r²SCAN predicts that Sc₂RuIn (space group P4/mmm) has a compression modulus of 101 GPa.
r²SCAN gives HfTiAs₂ (space group P6̄m2) a compression modulus of 130 GPa.
r2SCAN+rVV10 gives C₁₂H₈Hg₂I₄N₆ (space group P1̄) a compression modulus of 12 GPa.
r²SCAN predicts that K₂Mg(H₂P₂O₇)₂·2H₂O (space group P1̄) has a compression modulus of 24 GPa.